DFT-PBEsol predicts that the band of the wag of NH2 bonded to Hf and Si (the lower in wavenumber of 2 such; one mode per cell) at the reacting site after the step N-HfCl2(NH2)* + NH3 → N-HfCl(NH2)2* + HCl (earlier: HfCl4 binds at N-H and loses Cl as HCl, then NH3 replaces the grafted group's Cl with NH2, releasing HCl) on β-Si3N4(0001) with NH2 and NH coverages of 6.0 and 6.0 nm⁻² (slab model with a cell area of 1.5 nm²) (remark: not checked against measurements; the product may have lower forms) has an infrared intensity (per cell, field normal to the surface) of 20 km/mol.
DFT-PBEsol predicts that the band of the bend of OH bonded to Si (mixed with the bend of CH bonded to two C and Hf; Si-O stretch of OH bonded to Si; the lower in wavenumber of 2 such; one mode per cell) at the reacting site before the step O-Hf(C5H5)2Cl* + H2O → O-Hf(C5H5)2(OH)* + HCl (earlier: HfCp2Cl2 binds at O-H and loses Cl as HCl) on α-cristobalite SiO2(101) surface with 4.9 single silanol groups per nm² (slab model with a cell area of 1.6 nm²) (remark: not checked against measurements) has an infrared intensity (per cell, field normal to the surface) of 28 km/mol.